Crystal; Case; Functional; Remark; Result
ligand redistribution SiCl4(g) + AlI3(g) → SiCl3I(g) + AlClI2(g); -; r2SCAN-D4//ωB97X-D3(BJ); not checked against measurements; reaction enthalpy at 298 K 9.6 kJ/mol
gaseous Rh(NH3); name: amminerhodium; PBE0-D3(BJ)//ωB97X-D3(BJ); "not checked against measurements; more diffuse functions might bind the anion more; the ion is at best metastable; a dipole-bound anion wouldn't show in this basis"; adiabatic electron affinity 0.31 eV
product complex of the gas-phase reaction CoCp(CO)2 + C6H5OH → Co(OC6H5)(CO)2 + CpH; "singlet; second reactant: a molecular model of a phenolic hydroxyl; surface modeled: an oxidised carbon mask, or a resist"; PW6B95-D3(BJ)//ωB97X-D3(BJ); not checked against measurements; enthalpy at 298 K relative to the separated reactants 116.1 kJ/mol
Al self-adatom on fcc Al(210); ideal bulk-truncated surface; DFT (r2SCAN); "not checked against measurements; this ideal face wouldn't be stable in equilibrium"; "Vineyard attempt frequency (along [001]) 7.3 THz; magnitude of the saddle's imaginary frequency (along [001]) 0.2 THz"